DFT results

Crystal  Space group  Theory  Result
AgCuHgSiSe4  I-4  HSEsol  total magnetic moment per atom 0.00 μB/atom
Ag₂Se  No. 62  TASK  computed E_g^dir − E_g (TASK) 0.06 eV